Computed values

When thermal ALD of Ni2Al3 on Al-terminated Ni2Al3(10-11) from Ni(dmap)2, then Al(CH3)3 (doses: 10 Pa for 2 s then 100 Pa for 10 s, with 5 s purges, dmap: 1-dimethylamino-2-propoxide) is calculated with a mean-field microkinetic model on optB88-vdW//rev-vdW-DF2 (worse than guessing on published processes) (remark: this model missed its lab check; growth from the precursor alone may be false; the precursor already loosens a ligand as it lands; the model has no sink for the precursor's carbon, so any that stays limits growth; saturation is unsure, as dense layers rebuild the surface; no growth of Ni2Al3, with solid C favoured; that may be false, as this functional puts deposition too far uphill; not yet steady), the net Al atom uptake per ALD cycle at 200 °C is 0.037 atoms/nm² and the net Ni atom uptake per ALD cycle at 200 °C is 0.058 atoms/nm².
When thermal ALD of CuAl2 on Al-terminated θ-CuAl2(001) from [Cu(Me-amd)]2, then Al(CH3CH(CH2)CH3)3 (doses: 10 Pa for 2 s then 100 Pa for 10 s, with 5 s purges, Me-amd: N,N'-dimethylacetamidinate) is calculated with a mean-field microkinetic model on rev-vdW-DF2 (worse than guessing on published processes) (remark: this model missed its lab check; growth from the precursor alone may be false; the precursor already loosens a ligand as it lands; the model has no sink for the precursor's carbon, so any that stays limits growth; saturation is unsure, as dense layers rebuild the surface; no growth of CuAl2, with solid AlN favoured; that may be false, as this functional puts deposition too far uphill; the co-reactant alone keeps depositing its own metal; not yet steady), the net Al atom uptake per ALD cycle at 300 °C is 0.062 atoms/nm² and the net Cu atom uptake per ALD cycle at 300 °C is 0.14 atoms/nm².